Computed values

r2SCAN predicts that B2 Ni1 Os1 W2 in Pmn21, no. 31 has a total magnetic moment per atom of 0.0 Bohr magnetons per atom.
HSE06+D3 predicts that As2 Mg1 Sn1 in P-4m2, no. 115 has a total magnetic moment per atom of 0.0 Bohr magnetons per atom.
r2SCAN gives Cd1 S1 Se1 in Pca21, no. 29 a total magnetic moment per atom of 0.0 Bohr magnetons per atom.
r2SCAN+rVV10 gives Ga1 Li1 Mg1 O3 in Cmc21, no. 36 a total magnetic moment per atom of 0.0 Bohr magnetons per atom.
r2SCAN predicts that Cu3 Na1 O12 Ti4 in P-1, no. 2 (remark: the magnetic order is undecided) has a total magnetic moment per atom of 0.2 Bohr magnetons per atom.
r2SCAN predicts that γ-Ca2GeO4 has a total magnetic moment per atom of 0.0 Bohr magnetons per atom.
r2SCAN gives Ga2 N8 Sb1 Ta1 Zn4 in Pm, no. 6 a total magnetic moment per atom of 0.0 Bohr magnetons per atom.
r2SCAN0 gives SrPd7ClF15 in R3 a total magnetic moment per atom of 0.1 Bohr magnetons per atom.